crystal & space group & system & theory & result \\
\hline
tetragonal Sb$_2$CrO$_2$Te$_3$ & I4/mmm & - & PBEsol & net spin moment 0.4 μB/atom \\
tetragonal YZnSn$_2$ & P4/nmm & - & MACE-MPA-0 (machine-learned potential) & min. optical phonon freq. at Γ (imag. as negative) 48.09 cm⁻¹ \\
tetragonal RuCu$_8$ & I4/mmm & at 12 gigapascals & PET-MAD-S 1.6 (machine-learned potential) & cell volume per atom 11 Å³ per atom \\
Mg2CdZnO4 & I-42m & - & TASK & direction-averaged hole mass m$_h$ (harmonic mean) 1.065 m₀ \\